Calculations on an O atom (neighbours Ga at 1.83 Å (which has 4 O), Zn at 1.92 Å (3 O), Zn at 1.92 Å (4 O); 2.86 Å from the defect) at an O vacancy (charge 0; the missing O was bonded to 1 Ga and 2 Zn; nearest metals Ga at 1.5 Å, Zn at 1.6 Å, Zn at 1.7 Å, Zn at 3.5 Å and Zn at 3.6 Å) in amorphous gallium zinc oxide with an atomic Ga:Zn ratio of 1:1 (1 eV broadening, energy scale calibrated to ZnO's measured peak) with r2SCAN with a full core hole (remark: such values missed their lab check; a learned potential made the glass) yield an O K-edge XANES onset energy at σ = 0.25 Mb of 531.93 eV, an O K-edge XAS intensity-weighted average energy (IWAE, 528–548 eV) of 538.79 eV, an E$_{peak}$ (O K-edge XAS, peak 1 of 4) of 533.2 eV, an O K-edge XAS peak position (peak 2 of 4) of 535.0 eV, an energy of the 3rd of 4 absorption maxima at the oxygen K edge of 537.0 eV and an O K-edge XANES peak energy (peak 4 of 4) of 543.5 eV.
Calculations on an O atom (neighbours In at 2.08 Å (which has 6 O), In at 2.11 Å (6 O), In at 2.26 Å (7 O)) in amorphous indium gallium oxide with an atomic In:Ga ratio of 2:1 (defect-free, quenched sample 2, 1 eV broadening, energy scale calibrated to ZnO's measured peak) with r2SCAN with half a core hole (remark: such values missed their lab check; a learned potential made the glass) yield an O K-edge XANES onset energy at σ = 0.25 Mb of 531.11 eV, an O K-edge XAS intensity-weighted average energy (IWAE, 528–548 eV) of 538.22 eV, an E$_{peak}$ (O K-edge XAS, peak 1 of 4) of 533.1 eV, an O K-edge XAS peak position (peak 2 of 4) of 535.8 eV, an energy of the 3rd of 4 absorption maxima at the oxygen K edge of 539.0 eV and an O K-edge XANES peak energy (peak 4 of 4) of 546.1 eV.
Calculations on an O atom (neighbours Ga at 1.85 Å (which has 4 O), Ga at 1.86 Å (4 O), Ga at 1.98 Å (4 O)) in amorphous gallium zinc oxide with an atomic Ga:Zn ratio of 2:1 (defect-free, quenched sample 7, 1 eV broadening, energy scale calibrated to ZnO's measured peak) with LAK with a full core hole on r2SCAN geometries (remark: such values missed their lab check; a learned potential made the glass) yield an O K-edge XANES onset energy at σ = 0.25 Mb of 532.87 eV, an O K-edge XAS intensity-weighted average energy (IWAE, 528–548 eV) of 538.70 eV, an E$_{peak}$ (O K-edge XAS, peak 1 of 3) of 534.8 eV, an O K-edge XAS peak position (peak 2 of 3) of 538.6 eV and an energy of the 3rd of 3 absorption maxima at the oxygen K edge of 545.0 eV.
Calculations on an O atom (neighbours Ga at 1.80 Å (which has 4 O), Ga at 1.88 Å (4 O), In at 2.13 Å (5 O); 1.42 Å from the defect) at an O vacancy (charge +2; the missing O was bonded to 1 In and 2 Ga; nearest metals Ga at 1.7 Å, Ga at 1.9 Å, In at 2.2 Å, In at 3.2 Å and Ga at 3.5 Å) in amorphous indium gallium oxide with an atomic In:Ga ratio of 1:2 (1 eV broadening, energy scale calibrated to ZnO's measured peak) with r2SCAN with half a core hole (remark: such values missed their lab check; a learned potential made the glass) yield an O K-edge XANES onset energy at σ = 0.25 Mb of 532.37 eV, an O K-edge XAS intensity-weighted average energy (IWAE, 528–548 eV) of 539.19 eV, an E$_{peak}$ (O K-edge XAS, peak 1 of 2) of 534.7 eV and an O K-edge XAS peak position (peak 2 of 2) of 539.6 eV.
Calculations on an O atom (neighbours Ga at 1.83 Å (which has 4 O), Ga at 1.87 Å (4 O), Ga at 1.89 Å (5 O)) in amorphous gallium zinc oxide with an atomic Ga:Zn ratio of 5:1 (defect-free, quenched sample 8, 1 eV broadening, energy scale calibrated to ZnO's measured peak) with r2SCAN with half a core hole (remark: such values missed their lab check; a learned potential made the glass) yield an O K-edge XANES onset energy at σ = 0.25 Mb of 533.76 eV, an O K-edge XAS intensity-weighted average energy (IWAE, 528–548 eV) of 539.42 eV, an E$_{peak}$ (O K-edge XAS, peak 1 of 2) of 537.6 eV and an O K-edge XAS peak position (peak 2 of 2) of 545.5 eV.
With LAK with a full core hole on r2SCAN geometries, we obtain for an O atom (neighbours Zn at 1.89 Å (which has 5 O), Zn at 1.94 Å (4 O), Zn at 1.99 Å (5 O), Zn at 2.10 Å (5 O)) in amorphous InGaZnO$_{4}$ cooled from the melt at 3 K/ps (defect-free, quenched sample 5, 1 eV broadening, energy scale calibrated to ZnO's measured peak) (remark: such values missed their lab check; a learned potential made the glass) an O K-edge XANES onset energy at σ = 0.25 Mb of 532.19 eV, an O K-edge XAS intensity-weighted average energy (IWAE, 528–548 eV) of 538.75 eV, an E$_{peak}$ (O K-edge XAS, peak 1 of 2) of 534.8 eV and an O K-edge XAS peak position (peak 2 of 2) of 541.1 eV.
Calculations on an O atom (neighbours Zn at 1.98 Å (which has 4 O), Zn at 2.00 Å (4 O), In at 2.08 Å (5 O), In at 2.29 Å (6 O)) in amorphous indium zinc oxide with an atomic In:Zn ratio of 1:5 (defect-free, quenched sample 5, 1 eV broadening, energy scale calibrated to ZnO's measured peak) with r2SCAN with a full core hole (remark: such values missed their lab check; a learned potential made the glass) yield an O K-edge XANES onset energy at σ = 0.25 Mb of 531.74 eV, an O K-edge XAS intensity-weighted average energy (IWAE, 528–548 eV) of 538.37 eV, an E$_{peak}$ (O K-edge XAS, peak 1 of 2) of 533.8 eV and an O K-edge XAS peak position (peak 2 of 2) of 537.2 eV.
Calculations on an O atom (neighbours Zn at 1.96 Å (which has 4 O), Zn at 2.03 Å (4 O), Zn at 2.05 Å (4 O), Zn at 2.24 Å (5 O)) in amorphous indium zinc oxide with an atomic In:Zn ratio of 1:2 (defect-free, quenched sample 2, 1 eV broadening, energy scale calibrated to ZnO's measured peak) with r2SCAN with half a core hole (remark: such values missed their lab check; a learned potential made the glass) yield an O K-edge XANES onset energy at σ = 0.25 Mb of 531.34 eV, an O K-edge XAS intensity-weighted average energy (IWAE, 528–548 eV) of 538.32 eV, an E$_{peak}$ (O K-edge XAS, peak 1 of 2) of 533.5 eV and an O K-edge XAS peak position (peak 2 of 2) of 538.4 eV.
With r2SCAN with a full core hole, we obtain for an O atom (neighbours Ga at 2.02 Å (which has 5 O), In at 2.11 Å (4 O), In at 2.14 Å (5 O); 2.54 Å from the defect) at an O vacancy (charge 0; the missing O was bonded to 2 In and 2 Ga; nearest metals Ga at 1.6 Å, In at 2.0 Å, In at 2.2 Å, Ga at 2.2 Å and Zn at 3.5 Å) in amorphous indium gallium zinc oxide with an atomic ratio of In:Ga:Zn = 2:3:1 (1 eV broadening, energy scale calibrated to ZnO's measured peak) (remark: such values missed their lab check; a learned potential made the glass) an O K-edge XANES onset energy at σ = 0.25 Mb of 530.93 eV, an O K-edge XAS intensity-weighted average energy (IWAE, 528–548 eV) of 538.27 eV, an E$_{peak}$ (O K-edge XAS, peak 1 of 3) of 533.6 eV, an O K-edge XAS peak position (peak 2 of 3) of 539.7 eV and an energy of the 3rd of 3 absorption maxima at the oxygen K edge of 545.7 eV.
Calculations on an O atom (neighbours Ga at 1.87 Å (which has 4 O), Zn at 1.94 Å (4 O), Zn at 2.02 Å (4 O), Zn at 2.06 Å (4 O)) in amorphous Ga-Zn oxide (Ga:Zn = 1:2) (defect-free, quenched sample 6, 1 eV broadening, energy scale calibrated to ZnO's measured peak) with r2SCAN with a full core hole (remark: such values missed their lab check; a learned potential made the glass) yield an O K-edge XANES onset energy at σ = 0.25 Mb of 532.84 eV, an O K-edge XAS intensity-weighted average energy (IWAE, 528–548 eV) of 538.58 eV, an E$_{peak}$ (O K-edge XAS, peak 1 of 2) of 535.1 eV and an O K-edge XAS peak position (peak 2 of 2) of 538.1 eV.